Within optB88-vdW, a gold-for-ruthenium substitution (next to 6 Ru and 8 Zr) in InRu3Zr2 (P4/mmm) (on 1 of 12 sublattice sites) (remark: doubtful: it includes the strain energy of another functional's geometry) is found to have a substitutional energy of 0.29 eV.

A gallium-for-zinc substitution (site 1 of 2) in In2Zn2S5 (R3m) (on 1 of 8 sublattice sites) was studied in r²SCAN (remark: doubtful: it includes the strain energy of another functional's geometry), where its substitutional energy equals 1.52 eV.

Within MACE-MPA-0 (machine-learned potential), a titanium-for-zirconium substitution (13-fold site) in Zr3Fe2Si4 (C2/m) (on 1 of 9 sublattice sites) is found to have a substitutional energy of 0.34 eV.

Within HSE06, a phosphorus-for-boron substitution in RhIrBaB2 (I-4m2) (on 1 of 10 sublattice sites) is found to have a substitutional energy of -1.18 eV.